| compound | case | theory | remark | transition level above valence band of In0.5Ga0.5As (+2/+1) [eV] | transition level above valence band of In0.5Ga0.5As (+1/0) [eV] |
|---|---|---|---|---|---|
| As on Ga's site near the interface of Al2O3 on In0.5Ga0.5As(110) | 9.1 Å into the In0.5Ga0.5As from interface 2, the lower (110) face of In0.5Ga0.5As against Al2O3, at a site bonded to 4 As | HISS | one site in one model; the same calculation in HSE06 missed its lab check | 0.32 | 0.69 |